Calculated properties

According to PBEsol, for one domain at 0 K, NaPbF3 (R3c) has a size of the longitudinal piezoelectric coefficient d along c of 5.2 pC/N.

According to r²SCAN, for one domain at 0 K, Na5(HPO4)(PO4) (Pmn21) has a size of the longitudinal piezoelectric coefficient d along c of 53.3 pC/N.

At the r²SCAN, for one domain at 0 K level, LaThTaO6 (P-62c) shows a size of the longitudinal piezoelectric coefficient d along c of 0.0 pC/N.

According to r²SCAN, for one domain at 0 K, K2CdSnS4 (Pc) has a size of the longitudinal piezoelectric coefficient d along c of 19.7 pC/N.

At the r²SCAN, for one domain at 0 K level, LiMgPS4 (I-4) shows a size of the longitudinal piezoelectric coefficient d along c of 0.0 pC/N.

According to r²SCAN, for one domain at 0 K, iodosodalite (Na4Al3Si3O12I) has a size of the longitudinal piezoelectric coefficient d along c of 0.0 pC/N.

According to r²SCAN, for one domain at 0 K, InAlN2 (Pna21) has a size of the longitudinal piezoelectric coefficient d along c of 5.4 pC/N.

According to r²SCAN, for one domain at 0 K, LaZnGaO4 (I-4) has a size of the longitudinal piezoelectric coefficient d along c of 0.0 pC/N.

According to r²SCAN, for one domain at 0 K, CaInF3 (R3m) has a size of the longitudinal piezoelectric coefficient d along c of 55.9 pC/N.

At the r²SCAN, for one domain at 0 K level, CsLi3Cl4 (I-4m2) shows a size of the longitudinal piezoelectric coefficient d along c of 0.0 pC/N.

At the PBEsol, for one domain at 0 K level, NaOH (Cmc21) shows a size of the longitudinal piezoelectric coefficient d along c of 13.7 pC/N.

At the r²SCAN, for one domain at 0 K level, KSr(CO3)F (P-6m2) shows a size of the longitudinal piezoelectric coefficient d along c of 0.0 pC/N.